Simulation summary

At the r²SCAN level, a S_{O} center in monoclinic hafnium oxide (O site with Hf coordination number 3 and average bond distance 2.08 Å, supercell moment 0 μB for charge +8, 1 μB for charge +7) (remark: it has rearranged away from the named sites; the same atoms are lower as another defect; one charge is never the lowest (negative U); an unsure charge correction; one vibration describes it poorly; such values missed their lab check) shows an effective vibrational energy ħΩ of the charge +8 state along the +8/+7 configuration coordinate of 36 meV, a Huang–Rhys factor on the q = +7 potential energy surface, starting from the q = +8 structure of 99 and an effective vibrational energy ħΩ of the charge +7 state along the +8/+7 configuration coordinate of 26 meV.